DFT results

Sb substituting for Se (next to 3 Nb) in NbMoS2Se2 (space group P3m1) (1 in 8) was studied in r2SCAN+D3(BJ), where its DOS near E$_{F}$ (about ±0.4 eV) equals 0.306 states/eV per atom. Within SevenNet-0 (machine-learned potential), the (10$\bar{1}$0) surface of ScGaO$_{3}$ (space group P6$_{3}$/mmc) (11.4 Å thick film) is found to have a surface energy γ of 0.67 J/m^2. Li$_{2}$PbF$_{6}$ (space group P$\bar{3}$1m) was studied in vdW-DF3-opt2, where its electron band mass equals 0.84 m_e. Within HSE06, neutral Vac$_\text{Sc}$ in ScHfPt$_{6}$ (space group P4/mmm) (supercell of 32 atoms) is found to have a DOS near E$_{F}$ (about ±0.4 eV) of 0.481 states/eV per atom. dreyerite (BiVO$_{4}$) was studied in HSE06, where its C44 equals 39.26 GPa, its Poisson's ratio ν$_{H}$ in the Hill approximation equals 0.356, its longitudinal sound velocity v$_{l}$ (polycrystalline) equals 5.311 km/s, its aggregate shear-wave velocity V$_{S}$ equals 2.509 km/s and its Debye temperature from elastic constants equals 346.4 K. Within HSE06, the (11$\bar{2}$0) surface of Ta$_{2}$TiSiC$_{4}$ (space group P3m1) (4.9 Å thick film) is found to have a computed min. direct gap of 0.767 eV. Fe$_{4}$ZnGa (space group C2/m) was studied in PBEsol, where its mean atomic volume equals 11.7 Å³ per atom. Within HSE06, Hg substituting for Zn in Au7Zn (space group Fm-3m) (1 in 4) is found to have a DOS near E$_{F}$ (about ±0.4 eV) of 0.258 states/eV per atom. HfZrTi$_{2}$Nb$_{4}$Ge$_{4}$ (space group Amm2) was studied in r2SCAN, where its DOS near E$_{F}$ (about ±0.4 eV) equals 0.529 states/eV per atom and its alloy formation enthalpy from the I4mm parent compounds HfTiNb$_{2}$Ge$_{2}$ and ZrTiNb$_{2}$Ge$_{2}$ equals 0.315 meV atom⁻¹. Within r2SCAN+SOC, Pd$_{3}$AuIn (space group Cmcm) is found to have a DOS near E$_{F}$ (about ±0.2 eV) of 0.418 states/eV per atom. double perovskite NaBa$_{2}$O$_{6}$I was studied in MACE-MPA-0 (machine-learned potential), where its ΔE$_{f}$ equals -1.97 eV per atom. Neutral Co$_\text{Al}$ (next to 4 Co and 4 Ta) in TiTaCo$_{2}$Al$_{4}$ (space group P4mm) (32-site supercell, all Δμ = 0 relative to the elemental phases) was studied in r2SCAN, where its formation enthalpy equals 0.79 eV.